Relaxed structures from a DFT study of these cases:
- Cu on Si's site with added H near the interface of SiO2 on Si(001)
- Cu on Si's site near the interface of SiO2 on Si(001)

They can include metastable forms and reference structures, such as a clean host or a free molecule. Learned potentials proposed many of the starting structures, and made any amorphous part.

A periodic cell (CuH6O86Si165, charge -3), relaxed in r2SCAN:
258
Lattice="12.1738 0 0 0 12.1738 0 -0.3008 0.1299 29.8115" pbc="T T T"
O 5.981 6.084 0.081
Si 9.373 11.26 0.119
O 3.821 1.408 0.184
Si 2.467 8.959 0.405
Si 2.275 0.935 0.54
O 10.451 10.119 0.482
Si 4.492 5.567 0.629
Si 11.735 7.689 0.634
Si 7.131 10.58 0.639
Si 5.295 1.941 0.694
Si 11.927 3.929 0.728
Si 7.464 6.638 0.671
Si 9.577 3.312 0.892
O 9.886 0.348 0.972
Si 2.342 10.995 1.677
Si 3.534 7.355 1.822
Si 6.13 0.103 1.92
Si 1.141 2.455 1.942
Si 7.219 8.602 1.937
Si 10.93 9.446 1.929
Si 8.435 4.996 2.029
Si 12.122 5.886 1.982
Si 4.837 3.756 2.065
Si 9.683 1.417 2.208
Si 4.193 11.58 3.146
Si 5.341 8.028 3.246
Si 0.539 10.431 3.169
Si 2.94 3.162 3.317
Si 1.784 6.66 3.265
Si 9.06 9.108 3.329
Si 7.829 0.712 3.426
Si 11.606 1.798 3.437
Si 6.665 4.31 3.402
Si 10.27 5.577 3.388
Si 3.572 1.243 4.563
Si 6.018 6.201 4.647
Si 1.152 8.57 4.554
Si 4.772 9.828 4.632
Si 10.911 3.696 4.687
Si 2.394 4.939 4.729
Si 8.465 10.982 4.662
Si -0.021 12.132 4.721
Si 7.237 2.511 4.778
Si 9.682 7.367 4.765
Si 1.807 0.632 6.022
Si 5.366 1.87 6.012
Si 11.55 7.995 6.033
Si 2.957 9.181 5.987
Si 6.619 10.398 6.007
Si 10.286 11.574 6.039
Si 9.102 3.094 6.07
Si 0.551 4.328 6.052
Si 4.23 5.555 6.052
Si 7.83 6.761 6.064
Si 6.019 0.062 7.368
Si 9.706 1.247 7.386
Si 1.182 2.479 7.377
Si 4.811 3.7 7.392
Si 8.476 4.923 7.408
Si -0.036 6.158 7.402
Si 3.596 7.381 7.395
Si 7.232 8.594 7.408
Si 10.914 9.789 7.429
Si 2.386 10.996 7.394
Si 7.86 0.671 8.727
Si 11.524 1.876 8.736
Si 4.213 11.62 8.743
Si 2.99 3.117 8.761
Si 6.651 4.297 8.752
Si 10.307 5.544 8.759
Si 1.784 6.751 8.771
Si 5.426 7.974 8.775
Si 9.07 9.177 8.773
Si 0.565 10.42 8.784
Si -0.029 0.096 10.136
Si 3.595 1.279 10.112
Si 7.275 2.483 10.119
Si 10.954 3.706 10.106
Si 2.401 4.927 10.147
Si 6.025 6.113 10.121
Si 9.684 7.344 10.131
Si 1.161 8.576 10.123
Si 4.817 9.819 10.108
Si 8.482 11.043 10.104
Si 3.022 9.139 11.446
Si 1.782 0.713 11.527
Si 5.432 1.887 11.462
Si 9.112 3.125 11.463
Si 0.573 4.338 11.507
Si 4.215 5.573 11.518
Si 7.858 6.709 11.488
Si 11.518 7.905 11.482
Si 6.653 10.443 11.452
Si 10.306 11.663 11.478
Si 4.809 3.69 12.837
Si 7.257 8.597 12.761
Si 10.908 9.793 12.763
Si 2.371 10.974 12.757
Si 6.04 0.085 12.85
Si 9.734 1.34 12.86
Si 1.236 2.558 12.946
Si 8.487 4.888 12.9
Si 0.128 6.17 12.876
Si 3.502 7.352 12.881
Si 10.42 5.559 14.106
Si 5.412 8.027 14.057
Si 9.051 9.243 14.098
Si 0.565 10.323 14.115
Si 4.169 11.573 14.134
Si 7.88 0.777 14.207
Si 6.608 4.261 14.228
Cu 1.836 6.708 14.232
Si 11.547 1.937 14.285
Si 3.094 3.133 14.357
Si 6.123 6.258 15.377
Si 9.827 7.444 15.375
Si -0.068 12.135 15.446
Si 1.157 8.477 15.459
Si 4.809 9.776 15.516
Si 8.424 11.075 15.481
Si 3.582 1.138 15.603
Si 10.897 3.794 15.636
Si 2.707 5.158 15.574
Si 7.14 2.451 15.754
Si 8.041 6.669 16.575
Si 1.82 0.08 16.82
O 1.77 4.617 16.841
Si 11.428 8.434 16.784
Si 2.84 9.347 16.769
Si 6.439 10.958 16.765
Si 10.358 11.334 16.789
Si 8.878 3.629 16.87
Si 5.508 1.091 16.987
Si 4.568 5.618 16.96
O 8.344 5.158 17.157
O 2.452 10.838 17.346
Si 0.291 4.354 17.372
O 10.794 9.848 17.357
H 5.15 4.477 17.746
O 7.827 7.711 17.826
H 10.119 12.212 17.969
O 3.138 8.411 18.118
O 11.585 7.549 18.164
O 6.859 10.221 18.201
O 1.286 0.672 18.256
O 9.234 3.155 18.418
O 0.546 3.15 18.463
Si 4.236 7.304 18.584
Si 11.696 6.064 18.77
Si 7.04 8.722 18.786
Si 1.446 2.002 19.129
O 5.571 8.12 19.081
Si 4.5 1.429 19.17
O 3.062 2.253 19.257
O 10.218 5.562 19.253
Si 9.607 4.126 19.66
O 4.252 12.101 19.806
O 3.716 6.678 20.048
O 0.443 6.182 20.114
O 5.502 2.206 20.211
O 7.903 8.832 20.16
O 10.709 3.355 20.544
O 8.3 4.464 20.527
O 0.738 1.779 20.587
H 2.126 10.919 20.569
O 6.037 5.712 20.832
H 2.385 7.848 20.92
Si 3.431 11.389 21.02
O 7.899 1.5 21.096
O 10.488 0.839 21.21
Si 11.478 2.133 21.232
O 8.582 11.175 21.186
Si 4.635 6.335 21.34
Si 6.437 2.045 21.511
Si 8.12 9.665 21.513
Si 7.188 4.878 21.58
Si 0.546 6.849 21.566
O 1.753 7.92 21.648
Si 8.99 0.465 21.687
O 4.266 10.148 21.651
O 11.358 7.609 22.002
O 3.243 0.311 22.214
O 6.589 3.503 22.211
O 4.933 7.669 22.2
O 3.928 5.208 22.275
O 6.74 9.65 22.345
O 9.266 9.056 22.46
O 5.768 1.035 22.605
O 0.753 5.626 22.619
Si 5.205 9.217 22.558
O 11.729 2.608 22.768
O 7.73 5.812 22.796
Si 4.25 1.104 23.184
O 3.821 2.657 23.175
O 9.947 4.562 23.196
Si 10.432 8.214 23.157
O 8.916 0.585 23.31
Si 3.831 4.217 23.546
Si 8.944 5.651 23.847
Si 10.968 3.507 23.867
O 9.74 7.038 24.048
Si 1.048 5.297 24.157
O 11.314 9.117 24.189
O 4.941 9.415 24.164
O 2.43 4.498 24.297
O 11.226 0.244 24.466
Si 9.784 0.962 24.606
O 5.011 4.509 24.632
O 4.194 0.428 24.667
O -0.121 4.329 24.745
O 10.056 2.543 24.793
O 1.639 12.001 24.944
O 1.114 6.669 24.998
O 4.777 7.044 25.129
O 8.416 5.13 25.276
Si 5.403 8.505 25.423
O 7.03 8.493 25.582
Si 0.166 12.161 25.596
Si 3.033 12.268 25.739
Si 4.926 5.599 25.826
Si 11.16 9.36 25.791
O 9.026 0.467 25.92
O 9.562 9.418 26.026
O 11.893 10.739 26.273
Si 1.095 7.366 26.452
O 2.235 8.514 26.483
O 0.276 1.311 26.57
O 11.838 8.125 26.614
Si 8.057 9.259 26.585
O 2.872 1.391 26.706
Si 7.746 5.065 26.737
O 3.667 5.224 26.749
O 6.268 5.714 26.711
O 3.251 11 26.71
O 4.792 8.988 26.849
O 7.44 10.745 26.8
O 7.464 3.534 27.162
Si 3.294 9.475 27.238
Si 8.255 12.086 27.2
Si 1.53 1.922 27.454
O 1.735 3.542 27.61
O 1.371 6.195 27.557
O 7.255 1.024 27.793
Si 2.468 5 27.8
O 8.709 5.866 27.77
O 8.181 8.463 27.982
Si 7.286 2.522 28.407
O 9.317 11.702 28.351
Si 8.735 7.158 28.79
O 3.011 9.378 28.826
O 1.267 1.202 28.879
H -0.156 4.304 29.128
O 5.888 2.641 29.229
H 6.063 10.495 29.193
O 8.564 2.821 29.339
O 3.157 5.173 29.256
O 10.268 7.436 29.311
O 0.672 8.468 29.798

A periodic cell (CuH6O86Si165, charge -2, net moment 1 μB), relaxed in r2SCAN:
258
Lattice="12.1738 0 0 0 12.1738 0 -0.3008 0.1299 29.8115" pbc="T T T"
O 0.975 8.328 -0.002
O 5.983 6.07 0.1
Si 9.366 11.251 0.113
O 3.822 1.392 0.203
Si 2.471 8.95 0.409
Si 2.273 0.925 0.543
O 10.431 10.098 0.481
Si 4.495 5.553 0.645
Si 11.736 7.68 0.638
Si 7.123 10.566 0.635
Si 5.299 1.923 0.702
Si 11.92 3.912 0.737
Si 7.468 6.617 0.681
Si 9.571 3.29 0.899
O 9.879 0.32 0.995
Si 2.332 10.983 1.684
Si 3.527 7.341 1.829
Si 6.122 0.081 1.928
Si 7.213 8.588 1.939
Si 10.918 9.435 1.929
Si 1.128 2.435 1.951
Si 8.423 4.968 2.042
Si 12.111 5.872 1.988
Si 4.832 3.737 2.075
Si 9.67 1.397 2.219
Si 0.524 10.416 3.171
Si 4.181 11.562 3.152
Si 2.929 3.142 3.322
Si 1.773 6.642 3.268
Si 5.334 8.01 3.251
Si 9.05 9.093 3.337
Si 7.815 0.69 3.437
Si 11.592 1.78 3.448
Si 6.653 4.285 3.418
Si 10.257 5.556 3.396
Si 3.553 1.221 4.569
Si 1.132 8.549 4.554
Si 4.756 9.806 4.636
Si 10.887 3.674 4.698
Si 2.373 4.917 4.732
Si 6 6.178 4.654
Si 8.447 10.962 4.676
Si -0.042 12.11 4.728
Si 7.215 2.481 4.795
Si 9.66 7.345 4.771
Si 1.786 0.609 6.024
Si 5.341 1.836 6.029
Si 11.529 7.972 6.034
Si 2.937 9.156 5.986
Si 6.597 10.373 6.019
Si 9.077 3.068 6.085
Si 0.527 4.306 6.057
Si 4.208 5.528 6.053
Si 7.808 6.736 6.072
Si 10.266 11.556 6.054
Si 9.677 1.225 7.412
Si 1.147 2.451 7.378
Si 4.781 3.672 7.396
Si 8.443 4.898 7.42
Si -0.067 6.134 7.406
Si 3.57 7.352 7.395
Si 7.201 8.564 7.418
Si 10.883 9.76 7.431
Si 2.363 10.97 7.391
Si 5.989 12.199 7.392
Si 7.827 0.639 8.752
Si 11.499 1.86 8.759
Si 2.957 3.074 8.755
Si 6.615 4.267 8.763
Si 10.275 5.523 8.767
Si 1.757 6.723 8.767
Si 5.392 7.937 8.786
Si 9.038 9.149 8.777
Si 0.537 10.399 8.77
Si 4.178 11.571 8.763
Si -0.066 0.059 10.137
Si 3.559 1.24 10.112
Si 7.241 2.461 10.136
Si 10.92 3.699 10.128
Si 2.376 4.889 10.13
Si 5.995 6.079 10.139
Si 9.632 7.316 10.141
Si 1.124 8.556 10.104
Si 4.769 9.76 10.137
Si 8.435 10.995 10.119
Si 1.748 0.659 11.524
Si 5.391 1.846 11.465
Si 9.077 3.118 11.484
Si 0.565 4.327 11.514
Si 4.181 5.497 11.525
Si 7.817 6.677 11.519
Si 11.474 7.921 11.458
Si 2.952 9.085 11.476
Si 6.604 10.38 11.476
Si 10.262 11.628 11.473
Si 9.694 1.308 12.837
Si 0.104 6.208 12.841
Si 7.156 8.528 12.815
Si 10.839 9.766 12.776
Si 2.308 10.922 12.788
Si 5.987 12.211 12.836
Si 1.209 2.514 12.919
Si 4.8 3.636 12.868
Si 8.489 4.886 12.946
Si 3.404 7.247 12.884
Si 5.294 7.925 14.144
Si 8.986 9.186 14.117
Si 4.132 11.51 14.136
Si 7.829 0.746 14.159
Si 11.511 1.923 14.233
Si 10.446 5.579 14.172
Si 0.486 10.289 14.151
Si 6.593 4.229 14.279
Cu 1.748 6.677 14.348
Si 3.063 3.035 14.354
Si 8.357 11.054 15.425
Si -0.109 12.152 15.426
Si 5.973 6.156 15.5
Si 9.761 7.433 15.463
Si 3.588 1.075 15.61
Si 10.981 3.767 15.626
Si 2.574 4.955 15.617
Si 1 8.463 15.568
Si 4.727 9.727 15.553
Si 7.173 2.397 15.748
Si 7.957 6.598 16.627
Si 10.25 11.464 16.732
Si 1.777 0.091 16.815
Si 2.748 9.335 16.823
Si 6.414 10.895 16.752
Si 8.938 3.576 16.861
Si 0.768 4.347 16.933
Si 11.27 8.551 16.939
Si 5.54 1.032 16.975
O 8.322 5.077 17.13
Si 4.36 5.508 17.08
O 10.657 10.008 17.369
O 2.35 10.834 17.375
O 0.405 5.782 17.628
H 9.969 0.233 17.85
H 4.99 4.405 17.877
O 7.818 7.604 17.917
O 1.262 0.783 18.205
O 3.054 8.408 18.172
O 6.882 10.154 18.166
O 1.023 3.383 18.257
O 9.272 3.122 18.414
O 11.348 7.873 18.439
Si 4.143 7.292 18.642
Si 11.72 6.367 18.843
Si 7.014 8.671 18.805
Si 1.586 2.107 19.049
O 10.372 5.505 19.039
O 5.52 8.095 19.014
Si 4.617 1.349 19.175
O 3.201 2.182 19.257
Si 9.685 4.161 19.588
O 4.36 12.028 19.817
O 3.707 6.723 20.145
O 5.626 2.143 20.184
O 0.434 6.336 20.186
O 7.832 8.817 20.201
O 8.4 4.615 20.442
O 0.799 1.969 20.472
O 10.759 3.421 20.517
H 2.148 11.008 20.57
O 6.071 5.725 20.802
Si 3.475 11.396 21.036
O 8.005 1.48 21.081
H 2.411 7.962 21.099
O 8.718 11.151 21.127
O 10.596 0.874 21.151
Si 11.546 2.201 21.183
Si 4.702 6.364 21.381
Si 6.549 2.035 21.498
Si 7.269 4.92 21.52
Si 8.124 9.698 21.517
Si 9.112 0.446 21.643
Si 0.554 6.933 21.665
O 4.213 10.106 21.688
O 1.747 8.014 21.797
O 6.72 3.518 22.13
O 11.339 7.648 22.073
O 3.342 0.348 22.205
O 5.07 7.699 22.214
O 4.01 5.248 22.331
O 6.733 9.822 22.326
O 9.204 9.037 22.508
O 5.863 1.076 22.628
O 0.777 5.661 22.648
Si 5.242 9.261 22.582
O 11.781 2.645 22.729
O 7.78 5.835 22.763
Si 4.337 1.133 23.195
O 3.899 2.683 23.176
O 9.979 4.579 23.21
Si 10.394 8.239 23.219
O 9.023 0.531 23.265
Si 3.882 4.233 23.578
Si 11.006 3.508 23.852
Si 8.956 5.654 23.856
O 9.734 7.045 24.108
Si 1.079 5.297 24.179
O 11.282 9.156 24.229
O 4.988 9.433 24.189
O 2.465 4.499 24.299
O 11.296 0.236 24.462
Si 9.844 0.934 24.584
O 4.25 0.45 24.674
O -0.085 4.313 24.748
O 5.047 4.507 24.682
O 10.095 2.521 24.752
O 1.14 6.66 25.033
O 1.697 11.993 24.959
O 4.805 7.052 25.129
O 8.388 5.114 25.264
Si 5.436 8.507 25.442
O 7.063 8.49 25.602
Si 0.221 12.159 25.605
Si 3.091 12.276 25.749
Si 11.179 9.38 25.837
O 9.064 0.441 25.89
Si 4.947 5.619 25.855
O 9.588 9.428 26.107
O -0.242 10.753 26.303
Si 1.121 7.374 26.478
O 2.263 8.522 26.496
O 0.318 1.32 26.562
O 11.867 8.137 26.637
Si 8.069 9.263 26.621
O 2.914 1.394 26.721
Si 7.751 5.078 26.74
O 6.28 5.746 26.748
O 3.312 11.005 26.721
O 3.677 5.257 26.767
O 7.451 10.752 26.809
O 4.821 8.974 26.872
O 7.46 3.555 27.183
Si 8.279 12.093 27.18
Si 3.326 9.479 27.251
Si 1.564 1.927 27.455
O 1.757 3.549 27.61
O 1.386 6.209 27.593
O 7.276 1.038 27.752
Si 2.481 5.008 27.814
O 8.733 5.881 27.754
O 8.163 8.47 28.024
Si 7.291 2.518 28.405
O 9.324 11.719 28.354
Si 8.739 7.153 28.797
O 3.022 9.382 28.838
O 1.281 1.207 28.879
H -0.159 4.281 29.137
O 5.897 2.611 29.238
H 6.042 10.481 29.198
O 8.569 2.802 29.343
O 3.166 5.154 29.275
O 10.271 7.429 29.318

A periodic cell (CuH6O86Si165, charge -2, net moment 1 μB), relaxed in r2SCAN:
258
Lattice="12.1738 0 0 0 12.1738 0 -0.3008 0.1299 29.8115" pbc="T T T"
O 5.984 6.079 0.09
Si 9.374 11.253 0.116
O 3.822 1.398 0.192
Si 2.472 8.951 0.405
Si 2.275 0.928 0.54
O 10.444 10.104 0.481
Si 4.495 5.56 0.632
Si 11.739 7.682 0.634
Si 7.131 10.573 0.633
Si 5.298 1.931 0.694
Si 11.926 3.92 0.729
Si 7.468 6.63 0.674
Si 9.577 3.299 0.892
O 9.891 0.33 0.986
Si 2.339 10.988 1.677
Si 3.533 7.347 1.824
Si 6.129 0.092 1.919
Si 1.138 2.446 1.943
Si 7.217 8.597 1.936
Si 10.927 9.438 1.928
Si 8.432 4.982 2.032
Si 12.121 5.877 1.983
Si 4.837 3.747 2.065
Si 9.681 1.406 2.21
Si 4.189 11.572 3.143
Si 5.339 8.02 3.245
Si 0.534 10.424 3.167
Si 2.938 3.153 3.316
Si 1.782 6.652 3.264
Si 9.058 9.103 3.33
Si 7.825 0.702 3.425
Si 11.604 1.791 3.439
Si 6.661 4.299 3.405
Si 10.268 5.569 3.388
Si 3.566 1.232 4.561
Si 6.012 6.191 4.645
Si 1.145 8.562 4.551
Si 4.764 9.819 4.629
Si 10.906 3.688 4.686
Si 2.388 4.93 4.726
Si 8.459 10.975 4.664
Si -0.028 12.123 4.72
Si 7.229 2.497 4.78
Si 9.675 7.359 4.764
Si 1.801 0.622 6.018
Si 5.356 1.854 6.016
Si 0.545 4.319 6.05
Si 4.224 5.544 6.047
Si 11.543 7.988 6.03
Si 2.949 9.172 5.984
Si 6.607 10.391 6.005
Si 10.279 11.568 6.042
Si 9.095 3.083 6.065
Si 7.822 6.753 6.061
Si 6.005 0.046 7.378
Si 9.692 1.241 7.391
Si 1.171 2.467 7.371
Si 4.802 3.689 7.386
Si 8.467 4.912 7.399
Si -0.046 6.15 7.397
Si 3.587 7.37 7.389
Si 7.218 8.587 7.401
Si 10.904 9.78 7.427
Si 2.377 10.986 7.391
Si 7.844 0.663 8.734
Si 11.516 1.868 8.735
Si 6.645 4.282 8.742
Si 10.294 5.536 8.748
Si 2.98 3.097 8.751
Si 1.775 6.741 8.763
Si 5.413 7.963 8.77
Si 9.052 9.174 8.763
Si 0.556 10.414 8.779
Si 4.195 11.601 8.753
Si -0.042 0.087 10.136
Si 3.581 1.267 10.115
Si 7.255 2.478 10.126
Si 10.934 3.699 10.097
Si 2.389 4.908 10.128
Si 6.031 6.1 10.103
Si 9.655 7.338 10.111
Si 1.144 8.566 10.112
Si 4.801 9.794 10.12
Si 8.466 11.032 10.105
Si 11.482 7.92 11.448
Si 1.768 0.701 11.529
Si 5.411 1.875 11.474
Si 9.1 3.118 11.462
Si 0.561 4.327 11.488
Si 4.226 5.518 11.481
Si 7.846 6.7 11.488
Si 2.988 9.123 11.46
Si 6.636 10.432 11.456
Si 10.292 11.655 11.476
Si 0.086 6.181 12.816
Si 3.568 7.301 12.835
Si 7.244 8.588 12.761
Si 10.891 9.786 12.762
Si 2.357 10.965 12.773
Si 6.028 0.075 12.853
Si 9.72 1.331 12.854
Si 1.209 2.553 12.94
Si 4.797 3.679 12.861
Si 8.488 4.884 12.899
Si 10.422 5.554 14.118
Cu 1.81 6.813 14.137
Si 5.41 8.022 14.084
Si 9.038 9.233 14.099
Si 0.549 10.304 14.121
Si 4.153 11.59 14.141
Si 7.87 0.77 14.201
Si 6.61 4.255 14.238
Si 11.53 1.92 14.28
Si 3.038 3.174 14.37
Si 6.119 6.246 15.397
Si 9.819 7.439 15.378
Si 2.735 5.291 15.537
Si 1.136 8.485 15.519
Si 4.791 9.787 15.522
Si 8.415 11.07 15.473
Si -0.08 12.122 15.451
Si 3.57 1.167 15.617
Si 10.887 3.772 15.639
Si 7.138 2.438 15.755
Si 8.038 6.665 16.588
O 1.547 5.125 16.67
Si 1.807 0.098 16.824
Si 11.39 8.433 16.817
Si 2.84 9.363 16.801
Si 6.438 10.953 16.762
Si 10.337 11.341 16.793
Si 8.869 3.618 16.871
Si 5.515 1.081 16.986
Si 4.554 5.652 16.991
O 8.334 5.148 17.149
Si 0.265 4.449 17.346
O 10.764 9.855 17.366
O 2.447 10.86 17.353
H 5.053 4.446 17.729
O 7.83 7.71 17.832
H 10.093 12.227 17.965
O 1.27 0.713 18.245
O 11.543 7.559 18.196
O 3.147 8.439 18.151
O 6.866 10.22 18.194
O 0.834 3.265 18.318
O 9.232 3.16 18.416
Si 4.239 7.331 18.627
Si 11.624 6.072 18.81
Si 7.056 8.729 18.797
Si 1.521 2.046 19.095
O 5.586 8.128 19.097
Si 4.563 1.389 19.186
O 3.136 2.217 19.26
O 10.133 5.606 19.277
Si 9.581 4.139 19.663
O 4.309 12.066 19.817
O 0.397 6.169 20.131
O 3.722 6.693 20.076
O 5.561 2.181 20.209
O 7.928 8.842 20.16
O 0.759 1.881 20.526
O 10.747 3.4 20.487
O 8.276 4.414 20.544
H 2.144 10.942 20.552
O 6.032 5.692 20.836
H 2.371 7.844 20.92
Si 3.451 11.381 21.027
O 7.936 1.508 21.118
O 10.523 0.877 21.178
Si 11.5 2.18 21.2
O 8.634 11.181 21.158
Si 4.647 6.336 21.367
Si 6.468 2.032 21.532
Si 8.14 9.686 21.512
Si 7.178 4.862 21.6
Si 0.529 6.848 21.58
O 1.724 7.933 21.632
Si 9.038 0.468 21.678
O 4.25 10.124 21.668
O 11.34 7.599 22.017
O 3.264 0.314 22.209
O 6.582 3.491 22.238
O 4.975 7.67 22.211
O 3.93 5.216 22.297
O 6.745 9.694 22.319
O 9.264 9.068 22.477
O 5.788 1.017 22.612
O 0.769 5.63 22.627
Si 5.225 9.224 22.567
O 11.742 2.643 22.738
O 7.729 5.808 22.799
Si 4.269 1.099 23.191
O 3.845 2.654 23.172
O 9.951 4.573 23.193
Si 10.424 8.218 23.175
O 8.965 0.556 23.299
Si 3.839 4.209 23.559
Si 10.976 3.515 23.857
Si 8.942 5.652 23.854
O 9.724 7.045 24.062
Si 1.059 5.292 24.166
O 11.319 9.114 24.199
O 4.974 9.418 24.172
O 2.432 4.477 24.303
O 11.26 0.245 24.463
Si 9.814 0.951 24.602
O 5.017 4.504 24.645
O 4.211 0.425 24.672
O -0.119 4.33 24.746
O 10.07 2.537 24.77
O 1.133 6.662 25.008
O 1.663 11.99 24.954
O 4.791 7.043 25.128
O 8.415 5.12 25.278
Si 5.422 8.5 25.431
O 7.049 8.482 25.591
Si 0.189 12.156 25.601
Si 4.933 5.601 25.833
Si 11.174 9.358 25.802
Si 3.055 12.264 25.75
O 9.05 0.461 25.914
O 9.577 9.413 26.044
O 11.907 10.738 26.28
Si 1.11 7.363 26.46
O 2.252 8.51 26.491
O 0.293 1.309 26.569
O 11.854 8.123 26.622
Si 8.07 9.255 26.594
O 2.889 1.386 26.717
Si 7.749 5.063 26.741
O 6.272 5.715 26.721
O 3.276 10.995 26.721
O 3.671 5.232 26.753
O 7.454 10.743 26.798
O 4.809 8.979 26.858
O 7.467 3.534 27.17
Si 3.312 9.469 27.245
Si 8.269 12.085 27.192
Si 1.543 1.919 27.456
O 1.745 3.54 27.613
O 1.377 6.194 27.57
O 7.265 1.021 27.78
Si 2.474 4.998 27.804
O 8.715 5.865 27.77
O 8.185 8.466 27.996
Si 7.29 2.514 28.405
O 9.325 11.705 28.353
Si 8.74 7.154 28.792
O 3.022 9.371 28.834
O 1.27 1.2 28.881
H -0.154 4.294 29.13
O 5.893 2.626 29.231
H 6.057 10.486 29.192
O 8.567 2.808 29.342
O 3.163 5.164 29.262
O 10.273 7.426 29.316
O 0.675 8.461 29.803
